CaCu2GeSe4 (No. 82) was studied in optB88-vdW (remark: doubtful), where its harmonic mean of the directional hole effective masses equals 0.407 m_0.
ordered In0.75Ga0.25S (No. 8) ((100)-plane biaxial strain: +1%) was studied in rSCAN, where its calculated minimum vertical band gap equals 1.036 eV.
Within optPBE-vdW, TeP2O6F2 (P-3) (+1% biaxial strain in the (0001) plane) is found to have an average volume per atom of 14.7 Å^3/atom.
Within GGA-PBEsol, Mo12Al3Ir (No. 202) (in the Mo12Co3Ir lattice) is found to have a mean density of states in a window of roughly ±0.4 eV centred on EF of 0.673 states/eV per atom.
ordered Na0.8K0.2I (No. 166) was studied in GGA-PBEsol, where its ΔHf equals -1.45 eV/atom.
Within GGA-PBEsol, Y3MoO6 (R-3) (remark: doubtful: a missing or small moment may come from starting with too little spin, or none) is found to have a calculated band gap Eg of 0.00 eV.
MgSn2I6 (C2/m) (on the lattice of MgGe2I6) was studied in rev-vdW-DF2, where its CBM effective mass equals 0.47 m_0.
Hf2S (No. 194) (under +1.5% shear between [0001] and [11-20]) was studied in HSE, where its mean density of states in a window of roughly ±0.2 eV centred on EF equals 0.335 states/eV per atom, its ΔE vs. the undeformed cell equals 1.521 meV/atom and its shearing stress equals 1.676 GPa.
VReS4 (No. 8) (at 4 gigapascals) was studied in HSE06+D3(BJ) (remark: doubtful: differences from other cells or methods may come from unequal k-meshes, smearings or other settings), where its mean density of states in a window of roughly ±0.2 eV centred on EF equals 0.287 states/eV per atom.
MgTaAu6 (No. 123) ((100)-plane biaxial strain: +1.2%) was studied in r²SCAN, where its mean density of states in a window of roughly ±0.2 eV centred on EF equals 0.525 states/eV per atom, its ΔE vs. the undeformed cell equals 0.386 meV/atom and its average in-plane stress (tensile positive) equals 0.596 GPa.
YScGa2N4 (R3m) (on the lattice of YScIn2N4) was studied in r²SCAN (remark: doubtful: a control may not isolate what it is meant to, or may not be quite as described), where its CBM effective mass equals 0.35 m_0.
Na3TaSe4 (I-42m) was studied in PET-OMAD-S (machine-learned potential), where its bulk elastic modulus equals 20 GPa.
Ag2Al (Pmmn) (-0.5% biaxial strain in the (001) plane) was studied in GGA-PBEsol, where its average volume per atom equals 16.2 Å^3/atom.
InGa2Al3N6 (No. 156) was studied in GGA-PBEsol (remark: doubtful), where its static dielectric constant ε0 equals 10.1.
Y2CoIr2Ni (C2/m) was studied in HISS, where its calculated band gap Eg equals 0.00 eV.
Zr4HfSiN2 (No. 187) was studied in SevenNet-0 (machine-learned potential), where its softest optical mode frequency at q = 0 (negative if unstable) equals 39.55 cm-1.
Within r²SCAN, TiNiAl6 (No. 12) (at 10 gigapascals) is found to have a calculated band gap Eg of 0.00 eV.
Y6ScInN8 (No. 10) was studied in PET-OMat-S (machine-learned potential) (remark: without LO-TO splitting), where its top zone-centre optical mode equals 559 cm-1.
Ni2Pd8Ga (No. 12) (AFM, alternating (110) planes) was studied in r²SCAN, where its net magnetic moment μ equals 0.00 μ_B/atom.
Within vdW-DF-cx, BaCa3Rh6Cu2 (No. 160) (uniaxial [0001] strain of -3.6%) is found to have a calculated band gap Eg of 0.00 eV.
Co2Pd2Ni3 (No. 8) (under +4.5% shear between [010] and [100]) was studied in r²SCAN, where its net magnetic moment μ equals 0.96 μ_B/atom.
Within GGA-PBEsol, NbMnGaC (P-6m2) is found to have an average volume per atom of 12.4 Å^3/atom.
Within TM, Au3AlSbBi (No. 11) is found to have a mean density of states in a window of roughly ±0.4 eV centred on EF of 0.373 states/eV per atom.
alpha-MgCl2 (R-3m) was studied in optB88-vdW, where its bulk elastic modulus equals 25 GPa.
LaAsO4 (No. 141) ((001)-plane biaxial strain: -2%) was studied in HSE (remark: doubtful: two programs disagree under PBEsol), where its ΔE vs. the undeformed cell equals 7.549 meV/atom.
Within HSE06+D3, SO2 (No. 41) (at 1.5 gigapascals) is found to have a calculated band gap Eg of 4.18 eV.
Hf2Zr2CrN5 (No. 71) (ferromagnetic order) was studied in GGA-PBEsol, where its polycrystalline longitudinal sound velocity equals 6.910 km/s, its aggregate shear-wave velocity VS equals 3.982 km/s and its Debye temperature (elastic) equals 590.1 K.
NiAs-type ScTe (uniaxial [11-20] strain of -2.4%) was studied in HSE12s, where its calculated band gap Eg equals 0.00 eV.
Ca2BiNbO6 (C2/m) (-3% uniaxial strain along [010], other dimensions held) was studied in GGA-PBEsol, where its harmonic mean of the directional hole effective masses equals 0.513 m_0, its ΔE vs. the undeformed cell equals 9.193 meV/atom and its uniaxial stress (+ tensile, − compressive) equals -6.805 GPa.
Ag3TlGa2Se6 (C2/m) was studied in r²SCAN, where its average volume per atom equals 21.4 Å^3/atom.
Within r2SCAN+rVV10, Ta4VMn5 (No. 123) is found to have a ΔHf of -0.16 eV/atom.
Within SOGGA, Sr4Al5La (No. 123) (in the Sr4Mg5La lattice) is found to have a calculated band gap Eg of 0.00 eV.